DFT results

DFT (r2SCAN) predicts that Zr3Ir2In3 (P-62m) has an ε_2 at 3 eV excluding the intraband (Drude) term of 15 and an ε_2 at 5 eV excluding the intraband (Drude) term of 11.
DFT (r2SCAN) predicts that Sc2NiPt (P4/mmm) has an ε_2 at 0.5 eV excluding the intraband (Drude) term of 20, an ε_2 at 0.75 eV excluding the intraband (Drude) term of 14, an ε_2 at 1 eV excluding the intraband (Drude) term of 15, an ε_2 at 1.25 eV excluding the intraband (Drude) term of 7.9, an ε_2 at 1.5 eV excluding the intraband (Drude) term of 7.5 and an ε_2 at 2 eV excluding the intraband (Drude) term of 6.7.
DFT (r2SCAN) gives Sr2Mg6Zn intermetallic (C2/m) an ε_2 at 0.5 eV excluding the intraband (Drude) term of 115, an ε_2 at 0.75 eV excluding the intraband (Drude) term of 75, an ε_2 at 1 eV excluding the intraband (Drude) term of 40, an ε_2 at 1.25 eV excluding the intraband (Drude) term of 27, an ε_2 at 1.5 eV excluding the intraband (Drude) term of 19 and an ε_2 at 2 eV excluding the intraband (Drude) term of 10.
r2SCAN+rVV10 predicts that Bi2Cu2ScO4Se2 (I4/mmm) has an ε_2 at 3 eV excluding the intraband (Drude) term of 4.9 and an ε_2 at 5 eV excluding the intraband (Drude) term of 7.3.
DFT (r2SCAN) predicts that the terbium platinum germanide TbPtGe (Pnma) has an ε_2 at 3 eV excluding the intraband (Drude) term of 12 and an ε_2 at 5 eV excluding the intraband (Drude) term of 10.
DFT (r2SCAN) gives the nickel aluminum boride Ni5AlB2 (Immm) an ε_2 at 0.5 eV excluding the intraband (Drude) term of 88, an ε_2 at 0.75 eV excluding the intraband (Drude) term of 51, an ε_2 at 1 eV excluding the intraband (Drude) term of 39, an ε_2 at 1.25 eV excluding the intraband (Drude) term of 30, an ε_2 at 1.5 eV excluding the intraband (Drude) term of 27 and an ε_2 at 2 eV excluding the intraband (Drude) term of 15.
DFT (r2SCAN) gives Ho3Ru2Ge3 (Cmcm) an ε_2 at 3 eV excluding the intraband (Drude) term of 13 and an ε_2 at 5 eV excluding the intraband (Drude) term of 8.3.
DFT (r2SCAN) predicts that Zr5Si2As (I4/mcm) has an ε_2 at 3 eV excluding the intraband (Drude) term of 14 and an ε_2 at 5 eV excluding the intraband (Drude) term of 12.
DFT (r2SCAN) gives BaNb2As2 (I4/mmm) an ε_2 at 3 eV excluding the intraband (Drude) term of 12 and an ε_2 at 5 eV excluding the intraband (Drude) term of 8.8.
DFT (r2SCAN) gives Ba2Ag2Au4Al intermetallic (I4/mmm) an ε_2 at 0.5 eV excluding the intraband (Drude) term of 22, an ε_2 at 0.75 eV excluding the intraband (Drude) term of 37, an ε_2 at 1 eV excluding the intraband (Drude) term of 25, an ε_2 at 1.25 eV excluding the intraband (Drude) term of 23, an ε_2 at 1.5 eV excluding the intraband (Drude) term of 20 and an ε_2 at 2 eV excluding the intraband (Drude) term of 11.
DFT (r2SCAN) predicts that the calcium nickel antimonide CaNi2Sb2 (C2/m) has an ε_2 at 0.5 eV excluding the intraband (Drude) term of 31, an ε_2 at 0.75 eV excluding the intraband (Drude) term of 15, an ε_2 at 1 eV excluding the intraband (Drude) term of 13, an ε_2 at 1.25 eV excluding the intraband (Drude) term of 18, an ε_2 at 1.5 eV excluding the intraband (Drude) term of 18 and an ε_2 at 2 eV excluding the intraband (Drude) term of 12.
DFT (r2SCAN) gives the erbium molybdenum carbide ErMoC2 (Pnma) an ε_2 at 0.5 eV excluding the intraband (Drude) term of 52, an ε_2 at 0.75 eV excluding the intraband (Drude) term of 33, an ε_2 at 1 eV excluding the intraband (Drude) term of 19, an ε_2 at 1.25 eV excluding the intraband (Drude) term of 14, an ε_2 at 1.5 eV excluding the intraband (Drude) term of 18 and an ε_2 at 2 eV excluding the intraband (Drude) term of 20.